Computed values

a-Si₃N₄ carrying 4.3 F and 4.3 NH per square nanometre, Al atom (bonded to 2 C and Cl, and to N of the surface) of intact adsorbed AlMe2Cl, coverage 0.86 per nm² by r2SCAN+rVV10 (remark: one small patch, and a learned potential made the glass; the surface is metastable, as it has a lower form) => Al-C bond length (min) 1.95 Å, d_max(Al–C) 1.96 Å, interatomic distance between bonded Al and Cl atoms 2.18 Å, adsorbate–surface Al–N bond length 2.03 Å, height relative to the topmost heavy atom of the surface before adsorption 1.1 Å